Relaxed structures from a DFT study of the reaction O-H* + In(NMe2)3 → O-In(NMe2)2* + HNMe2 (first ligand exchange) on amorphous InGaZnO4 with 6.9 OH per nm²

They can include metastable forms, forms that only their symmetry keeps from distorting, and reference structures, such as a clean host or a free molecule. Many lattices were held, and may come from another functional. Learned potentials proposed many of the starting structures, and made any amorphous part.

A slab (6 C, 12 Ga, 32 H, 13 In, 3 N, 55 O and 12 Zn atoms), relaxed in r2SCAN+rVV10 with the first 49 atoms held:
133
Lattice="10.829 0 0 0.3179 10.7511 0 0 0 30" pbc="T T F"
H 6.159 1.301 6.038
H 9.985 6.903 6
O 6.706 1.677 6.732
H 1.831 8.44 6.737
O 10.09 6.826 6.95
O 8.868 9.608 7.05
H 6.772 5.285 7.134
O 2.513 8.651 7.381
H 3.297 10.146 7.561
Zn 3.717 7.121 7.902
Zn 6.086 3.032 8.03
O 6.423 4.947 7.963
O 2.601 5.678 8.016
In 7.698 0.346 8.124
Zn 0.766 6.134 8.088
Ga 9.493 8.29 8.071
O 3.888 10.652 8.162
O 5.386 7.717 8.442
O 4.489 2.702 9.114
O 0.259 7.92 9.051
O 1.716 3.176 9.243
Zn 1.709 9.127 9.236
Ga 4.83 9.322 9.173
O 7.258 2.042 9.269
In 2.622 1.39 9.402
H 9.552 5.044 9.396
O 10.501 5.272 9.447
O 6.345 10.305 9.376
O 8.415 7.617 9.45
In 3.377 4.463 9.578
In 6.727 6.307 9.645
O 9.246 10.389 9.787
O 0.994 0.127 9.881
O 3.435 8.629 10.243
In 5.629 1.426 10.6
O 8.09 4.944 10.619
O 4.987 5.459 10.582
Ga 10.218 0.599 10.681
O 9.913 2.411 10.734
Zn 8.079 2.971 10.749
In 10.23 7.105 10.838
In 7.68 9.351 10.783
In 0.573 3.853 10.89
O 3.678 0.929 11.12
O 2.184 5.177 11.183
Zn 4.381 7.154 11.381
O 6.287 7.765 11.385
O 6.467 2.804 11.964
Zn 2.419 8.977 11.968
O 0.575 8.491 11.882
O 6.626 0.097 11.974
O 1.537 2.365 12.122
O 10.364 5.498 12.22
Zn 5.652 4.566 12.292
O 9.98 0.347 12.535
Ga 8.66 4.88 12.511
O 8.789 8.305 12.472
Ga 2.908 1.181 12.867
O 3.332 7.319 12.918
Ga 7.124 7.541 13.047
Ga 10.309 9.341 13.1
In 2.31 5.427 13.281
O 7.168 5.711 13.253
O 3.088 10.083 13.323
O 8.856 3.243 13.402
In 10.764 2.214 13.482
In 6.664 1.361 13.57
O 4.247 4.59 13.652
O 4.506 1.594 13.834
Zn 4.171 8.608 14.149
O 6.095 8.485 14.211
O 1.673 1.326 14.442
O 1.007 4.076 14.542
Ga 4.67 3.182 14.738
O 1.343 6.626 14.807
O 10.89 9.597 14.842
O 7.571 0.112 14.998
O 6.554 3.046 14.985
H 6.635 5.626 15.145
Zn 1.993 10.284 15.178
H 1.907 7.278 15.274
Ga 8.431 3.275 15.365
O 9.929 2.094 15.541
Ga 7.016 9.334 15.582
Zn 9.37 0.278 15.706
O 9.189 4.959 15.662
Ga 0.258 5.375 15.767
O 3.008 8.681 15.761
O 8.411 8.206 15.955
In 1.541 2.537 16.108
O 6.645 5.941 16.07
O 3.648 3.047 16.28
Zn 10.421 8.482 16.363
H 3.562 8.856 16.536
Ga 8.526 6.477 16.599
H 5.349 10.525 16.752
O 5.728 9.644 16.856
O 1.566 0.649 17.047
H 6.078 1.746 17.041
H 3.893 3.727 17.014
H 4.22 6.452 17.042
O 10.43 6.719 16.986
O 1.06 4.298 17.197
N 7.78 2.937 17.434
O 10.2 10.17 17.436
H 0.759 0.371 17.513
H 7.523 0.826 17.461
C 6.959 1.738 17.684
In 6.485 4.628 17.69
H 2.76 5.898 17.875
C 3.848 6.008 17.969
H 6.21 7.595 18.002
H 9.615 3.714 18.075
H 0.7 4.424 18.078
H 9.509 10.062 18.097
H 9.491 1.956 18.169
N 4.451 4.686 18.173
C 8.943 2.894 18.325
N 7.796 6.249 18.465
H 6.643 1.679 18.737
H 4.051 6.704 18.796
C 6.939 7.408 18.789
H 7.545 8.318 18.892
H 9.496 5.306 19.303
H 8.666 2.958 19.388
H 2.904 3.99 19.408
C 4.001 4.076 19.418
H 4.408 3.066 19.519
C 8.789 6.1 19.531
H 9.367 7.027 19.641
H 6.409 7.249 19.738
H 4.273 4.657 20.313
H 8.304 5.881 20.492

A slab (4 C, 12 Ga, 25 H, 13 In, 2 N, 55 O and 12 Zn atoms), relaxed in r2SCAN+rVV10 with the first 49 atoms held:
123
Lattice="10.829 0 0 0.3179 10.7511 0 0 0 30" pbc="T T F"
H 6.159 1.301 6.038
H 9.985 6.903 6
O 6.706 1.677 6.732
H 1.831 8.44 6.737
O 10.09 6.826 6.95
O 8.868 9.608 7.05
H 6.772 5.285 7.134
O 2.513 8.651 7.381
H 3.297 10.146 7.561
Zn 3.717 7.121 7.902
Zn 6.086 3.032 8.03
O 6.423 4.947 7.963
O 2.601 5.678 8.016
In 7.698 0.346 8.124
Zn 0.766 6.134 8.088
Ga 9.493 8.29 8.071
O 3.888 10.652 8.162
O 5.386 7.717 8.442
O 4.489 2.702 9.114
O 0.259 7.92 9.051
O 1.716 3.176 9.243
Zn 1.709 9.127 9.236
Ga 4.83 9.322 9.173
O 7.258 2.042 9.269
In 2.622 1.39 9.402
H 9.552 5.044 9.396
O 10.501 5.272 9.447
O 6.345 10.305 9.376
O 8.415 7.617 9.45
In 3.377 4.463 9.578
In 6.727 6.307 9.645
O 9.246 10.389 9.787
O 0.994 0.127 9.881
O 3.435 8.629 10.243
In 5.629 1.426 10.6
O 8.09 4.944 10.619
O 4.987 5.459 10.582
Ga 10.218 0.599 10.681
O 9.913 2.411 10.734
Zn 8.079 2.971 10.749
In 10.23 7.105 10.838
In 7.68 9.351 10.783
In 0.573 3.853 10.89
O 3.678 0.929 11.12
O 2.184 5.177 11.183
Zn 4.381 7.154 11.381
O 6.287 7.765 11.385
O 6.467 2.804 11.964
Zn 2.419 8.977 11.968
O 0.57 8.501 11.879
O 6.576 0.066 11.993
O 1.527 2.364 12.134
O 10.406 5.552 12.228
Zn 5.663 4.549 12.265
Ga 8.681 4.981 12.439
O 9.959 0.339 12.529
O 8.776 8.319 12.45
Ga 2.88 1.2 12.873
O 3.282 7.316 12.895
Ga 7.124 7.572 13.073
Ga 10.297 9.334 13.096
O 8.918 3.313 13.198
O 7.18 5.732 13.232
In 2.314 5.418 13.296
O 3.04 10.112 13.32
In 10.749 2.168 13.486
In 6.459 1.183 13.659
O 4.308 4.661 13.673
O 4.4 1.697 13.928
Zn 4.079 8.618 14.131
O 5.982 8.475 14.164
O 1.629 1.317 14.472
O 0.991 4.05 14.545
Ga 4.755 3.299 14.809
O 10.801 9.579 14.857
O 6.597 2.873 15.01
Ga 8.389 3.305 15.001
H 6.432 5.711 14.997
O 1.449 6.514 14.96
Zn 1.882 10.283 15.231
O 7.593 10.722 15.206
O 9.663 2.004 15.409
H 1.936 7.245 15.388
O 8.329 7.931 15.602
Zn 9.128 0.222 15.74
O 9.162 4.817 15.656
Ga 6.875 9.094 15.685
Ga 0.228 5.301 15.819
O 3.007 8.741 15.79
O 6.536 5.66 15.965
In 1.67 2.563 16.099
O 3.658 3.384 16.326
Zn 10.237 8.379 16.282
Ga 8.387 6.292 16.497
H 3.631 8.981 16.497
H 3.673 4.265 16.817
O 1.506 0.674 17.043
O 10.293 6.63 16.955
O 5.706 8.759 17.045
O 0.826 4.104 17.275
In 5.52 6.782 17.439
O 10.007 10.041 17.382
H 0.693 0.465 17.525
H 2.495 7.172 17.619
H 10.894 3.874 17.82
N 3.88 5.626 18.03
H 9.381 9.984 18.109
H 7.387 4.259 18.32
N 7.552 6.365 18.312
C 2.722 6.45 18.406
H 1.842 5.812 18.538
H 7.827 8.407 18.708
H 5.009 4.031 18.836
C 7.761 5.064 18.961
C 4.174 4.68 19.11
H 8.833 4.894 19.146
C 8.085 7.442 19.154
H 9.176 7.363 19.247
H 3.297 4.037 19.273
H 2.884 7.005 19.344
H 7.244 5.008 19.927
H 4.403 5.167 20.073
H 7.643 7.406 20.159

A slab (4 C, 12 Ga, 25 H, 13 In, 2 N, 55 O and 12 Zn atoms), relaxed in r2SCAN+rVV10 with the first 49 atoms held:
123
Lattice="10.829 0 0 0.3179 10.7511 0 0 0 30" pbc="T T F"
H 6.159 1.301 6.038
H 9.985 6.903 6
O 6.706 1.677 6.732
H 1.832 8.44 6.737
O 10.09 6.826 6.95
O 8.868 9.608 7.05
H 6.772 5.285 7.134
O 2.513 8.651 7.381
H 3.297 10.146 7.561
Zn 3.717 7.121 7.902
Zn 6.086 3.032 8.03
O 6.423 4.947 7.963
O 2.601 5.678 8.016
In 7.698 0.346 8.124
Zn 0.766 6.134 8.088
Ga 9.493 8.29 8.071
O 3.888 10.652 8.162
O 5.386 7.717 8.442
O 4.489 2.702 9.114
O 0.259 7.92 9.051
O 1.716 3.176 9.243
Zn 1.709 9.127 9.236
Ga 4.83 9.322 9.173
O 7.258 2.042 9.269
In 2.622 1.39 9.402
H 9.552 5.044 9.396
O 10.501 5.272 9.447
O 8.415 7.617 9.45
O 6.345 10.305 9.376
In 3.377 4.463 9.578
In 6.727 6.307 9.645
O 9.246 10.39 9.787
O 0.994 0.127 9.881
O 3.435 8.628 10.243
In 5.629 1.426 10.6
O 8.09 4.944 10.619
O 4.987 5.459 10.582
Ga 10.218 0.599 10.681
O 9.913 2.411 10.734
Zn 8.079 2.971 10.749
In 10.23 7.105 10.838
In 7.68 9.351 10.783
In 0.573 3.853 10.89
O 3.678 0.929 11.12
O 2.184 5.177 11.183
Zn 4.381 7.154 11.381
O 6.286 7.765 11.385
O 6.467 2.804 11.964
Zn 2.419 8.978 11.968
O 0.57 8.501 11.88
O 6.575 0.066 11.993
O 1.527 2.365 12.136
O 10.406 5.551 12.227
Zn 5.661 4.549 12.266
Ga 8.681 4.981 12.439
O 9.959 0.34 12.53
O 8.777 8.319 12.451
Ga 2.88 1.201 12.873
O 3.283 7.316 12.896
Ga 7.124 7.573 13.072
Ga 10.297 9.335 13.097
O 8.918 3.312 13.198
O 7.182 5.732 13.234
In 2.314 5.418 13.295
O 3.041 10.112 13.321
In 10.75 2.167 13.489
In 6.461 1.186 13.66
O 4.307 4.66 13.673
O 4.401 1.697 13.929
Zn 4.082 8.617 14.131
O 5.984 8.474 14.165
O 1.63 1.317 14.474
O 0.994 4.051 14.547
Ga 4.754 3.3 14.811
O 1.439 6.523 14.948
O 10.801 9.583 14.857
O 6.598 2.874 15.012
Ga 8.39 3.309 15.002
H 6.447 5.709 14.992
Zn 1.886 10.282 15.231
O 7.592 10.726 15.21
O 9.663 2.006 15.41
H 1.933 7.247 15.379
O 8.333 7.937 15.607
Zn 9.127 0.224 15.744
O 9.166 4.822 15.651
Ga 6.876 9.096 15.687
Ga 0.23 5.303 15.817
O 3.008 8.739 15.789
O 6.546 5.66 15.961
In 1.67 2.562 16.102
O 3.66 3.384 16.328
Zn 10.24 8.382 16.283
Ga 8.394 6.295 16.497
H 3.631 8.977 16.499
H 3.676 4.265 16.822
O 1.506 0.674 17.046
O 10.297 6.632 16.955
O 5.708 8.755 17.047
O 0.834 4.111 17.273
In 5.526 6.776 17.435
O 10.012 10.046 17.386
H 0.688 0.463 17.521
H 2.493 7.148 17.607
H 10.916 3.894 17.84
N 3.89 5.614 18.027
H 9.387 9.988 18.113
H 7.416 4.254 18.305
N 7.556 6.362 18.312
C 2.732 6.439 18.403
H 1.857 5.799 18.554
H 7.809 8.404 18.722
H 5.023 4.022 18.834
C 7.774 5.059 18.955
C 4.192 4.676 19.112
H 8.846 4.9 19.149
C 8.082 7.439 19.158
H 9.174 7.373 19.243
H 3.316 4.037 19.288
H 2.902 7.009 19.331
H 7.249 4.991 19.916
H 4.433 5.17 20.067
H 7.648 7.388 20.165

A slab (4 C, 12 Ga, 25 H, 13 In, 2 N, 55 O and 12 Zn atoms), relaxed in r2SCAN+rVV10 with the first 49 atoms held:
123
Lattice="10.829 0 0 0.3179 10.7511 0 0 0 30" pbc="T T F"
H 6.159 1.301 6.038
H 9.985 6.903 6
O 6.706 1.677 6.732
H 1.831 8.44 6.737
O 10.09 6.826 6.95
O 8.868 9.608 7.05
H 6.772 5.285 7.134
O 2.513 8.651 7.381
H 3.297 10.146 7.561
Zn 3.717 7.121 7.902
Zn 6.086 3.032 8.03
O 6.423 4.947 7.963
O 2.601 5.678 8.016
In 7.698 0.346 8.124
Zn 0.766 6.134 8.088
Ga 9.493 8.29 8.071
O 3.888 10.652 8.162
O 5.386 7.717 8.442
O 4.489 2.702 9.114
O 0.259 7.92 9.051
O 1.716 3.176 9.243
Zn 1.709 9.127 9.236
Ga 4.83 9.322 9.173
O 7.258 2.042 9.269
In 2.622 1.39 9.402
H 9.552 5.044 9.396
O 10.501 5.272 9.447
O 6.345 10.305 9.376
O 8.415 7.617 9.45
In 3.377 4.463 9.578
In 6.727 6.307 9.645
O 9.246 10.389 9.787
O 0.994 0.127 9.881
O 3.435 8.629 10.243
In 5.629 1.426 10.6
O 8.09 4.944 10.619
O 4.987 5.459 10.582
Ga 10.218 0.599 10.681
O 9.913 2.411 10.734
Zn 8.079 2.971 10.749
In 10.23 7.105 10.838
In 7.68 9.351 10.783
In 0.573 3.853 10.89
O 3.678 0.929 11.12
O 2.184 5.177 11.183
Zn 4.381 7.154 11.381
O 6.287 7.765 11.385
O 6.467 2.804 11.964
Zn 2.419 8.977 11.968
O 0.597 8.447 11.904
O 6.647 0.106 11.98
O 1.519 2.343 12.138
O 10.375 5.468 12.229
Zn 5.716 4.614 12.254
O 8.812 8.323 12.389
O 10.017 0.342 12.541
Ga 8.676 4.84 12.55
Ga 2.917 1.19 12.853
O 3.312 7.336 12.92
Ga 7.175 7.547 13.08
Ga 10.323 9.335 13.079
O 7.188 5.713 13.236
In 2.279 5.472 13.26
O 3.021 10.111 13.337
O 8.811 3.132 13.367
In 10.798 2.196 13.549
O 4.219 4.605 13.511
In 6.726 1.386 13.559
O 4.544 1.58 13.795
Zn 4.123 8.648 14.129
O 6.023 8.535 14.161
O 1.786 1.415 14.509
O 1.092 4.083 14.546
Ga 4.663 3.219 14.581
O 10.916 9.621 14.826
O 1.288 6.658 14.857
O 7.519 0.136 15.07
O 6.525 3.104 15.071
O 8.44 7.937 15.146
Zn 1.983 10.37 15.212
O 9.225 4.932 15.29
H 1.885 7.303 15.298
Ga 8.451 3.234 15.379
O 9.906 2.043 15.53
Ga 7.133 9.242 15.454
Zn 9.369 0.258 15.772
Ga 0.25 5.319 15.752
O 2.95 8.711 15.756
In 1.943 2.694 16.121
Ga 8.474 6.383 16.118
Zn 10.396 8.345 16.156
O 3.974 3.372 16.285
H 3.372 8.753 16.62
O 6.818 5.986 16.863
O 10.181 6.639 16.914
O 1.763 0.79 17.065
H 6.984 1.254 17.121
H 6.369 6.817 17.109
O 6.509 8.864 17.14
In 5.83 4.011 17.208
O 0.949 4.237 17.209
O 9.941 9.873 17.342
N 7.856 3.167 17.382
H 6.057 9.581 17.593
H 1.066 0.661 17.718
C 7.599 1.792 17.848
H 1.363 4.696 17.947
H 9.184 9.703 17.912
H 8.543 1.246 17.982
H 8.975 4.829 18.12
H 9.721 3.253 18.368
C 8.762 3.786 18.359
H 7.092 1.798 18.825
H 3.319 3.232 18.761
N 4.962 4.514 19.015
H 8.332 3.748 19.368
C 3.892 3.71 19.56
H 6.57 5.714 19.642
C 5.779 5.086 20.062
H 4.247 2.906 20.233
H 3.199 4.329 20.155
H 6.256 4.329 20.714
H 5.168 5.724 20.723
